DFT results

We ran HSE06+D3(BJ) on a two-dimensional crystal of NbWS3Se (#6) (2 layers) (remark: doubtful) and found that its E_vac − EF is 5.82 eV.

When the (001) surface of Pt2Cu (I4/mmm) (11.2 Å film) is calculated with HSE06, the DOS within ~0.2 eV of EF is 0.789 states/eV per atom.

When a Sr-for-U substitution in UWB4 (#65) (1 in 4) is calculated with PBEsol+SOC (remark: doubtful), the net spin magnetization integrated over the cell is 1.879 μB.

When La2IrRhB2N2 (#115) is calculated with PBEsol, the wavenumber of the lowest-lying optical phonon at the Brillouin zone centre (negative if imaginary) is 101.6 cm-1.

We ran mBEEF on the (100) surface of FrK2NbO4 (I-42m) (16.2 Å film) and found that its electron affinity χ is 2.18 eV.

When Al3BAs2P2 (Cm) is calculated with GFN1-xTB (tight binding), the bulk modulus B0 is 82 GPa.

When the (010) surface of CuBiO2 (C2/m) (5.4 Å film) is calculated with AM05 (remark: doubtful: it includes the strain energy of another functional's geometry), the γ_surf is 0.55 J/m2.

We ran r2SCAN on the (001) surface of Fe2Pt2Ni5 (C2/m) (6.2 Å film) and found that its γ_surf is 1.69 J/m2.

When a Mo-for-Co substitution in Co2AlSi2 (#164) (16.7% Mo) is calculated with mTASK, the DOS within ~0.4 eV of EF is 0.439 states/eV per atom.

We ran HSE06 on As substituting for Te (site 7 of 8) in Cd3Zn5Te8 (P1) (1 in 16) and found that its calculated largest Eg near the Fermi energy is 1.540 eV and its calculated energy separation between the highest filled and lowest empty states is 0.000 eV.

When the (1 1 0) surface plane of HfTi2V2N5 (#139) (4.2 Å film) is calculated with HSE06, the DOS within ~0.2 eV of EF is 0.256 states/eV per atom.

When Co3NiCu3 (#42) is calculated with N12, the DOS within ~0.4 eV of EF is 0.948 states/eV per atom, the near-EF spin polarization is -56.87 % and the largest local spin magnetic moment μ_spin is 1.510 μB.

We ran HSE06+D3 on a two-dimensional crystal of PtSSe (#12) (2 layers) and found that its calculated band gap is 1.44 eV.

When Cs2Cu2SSe (#38) is calculated with r2SCAN+SOC (remark: doubtful), the direction-averaged hole mass mh (harmonic mean) is 0.667 mₑ.

We ran AM05 on La2Pd7PtAl6 (#6) (remark: doubtful: it includes the strain energy of another functional's geometry) and found that its formation enthalpy is -0.87 eV per atom.

We ran PBEsol on the (11-20) surface plane of LiLuTe2 (#166) (18.9 Å film) and found that its γ_surf is 0.67 J/m2.

When a Te-for-I substitution (site 1 of 2) in NbBr2I2 (#71) (1 in 16) is calculated with LDA, the net spin magnetization integrated over the cell is 1 μB and the largest local spin magnetic moment μ_spin is 0.300 μB.

We ran rev-vdW-DF2 on a neutral S vacancy (site 1 of 7) in Mo2Re2S7Se (Pm) (24-atom cell, from the pure elements) (remark: doubtful: it includes the strain energy of another functional's geometry) and found that its defect formation energy is 1.85 eV.

We ran vdW-DF-cx on TaCo2Ni (#119) and found that its DOS within ~0.2 eV of EF is 0.925 states/eV per atom, its mean Fermi speed is 2.062 10⁵ m/s, its near-EF spin polarization is -43.98 % and its largest local spin magnetic moment μ_spin is 0.738 μB.

When a (110) film of WRu2Si (about 8 Å thick (on the ordered crystal's own axes), with Fe for the outermost Ru) is calculated with HISS, the DOS within ~0.2 eV of EF is 0.277 states/eV per atom, the near-EF spin polarization is 1.24 % and the largest local spin magnetic moment μ_spin is 2.800 μB.

We ran r2SCAN+rVV10 on the (1 1 0) surface plane of K2NiO2 (#139) (5.5 Å film) and found that its VBM depth below vacuum is 4.27 eV.

When a neutral Sn vacancy defect (site 1 of 3) in ordered Sn0.75Ge0.25O2 (#8) (36-atom cell) is calculated with r2SCAN, the calculated largest Eg near the Fermi energy is 1.384 eV and the calculated energy separation between the highest filled and lowest empty states is 0.000 eV.

We ran HSE06 on Nb4Cu3 (#65) and found that its DOS within ~0.4 eV of EF is 0.693 states/eV per atom.

When the (100) surface of CoCu5Al (I4mm) (6.5 Å film) is calculated with HSE06, the calculated band gap is 0.00 eV.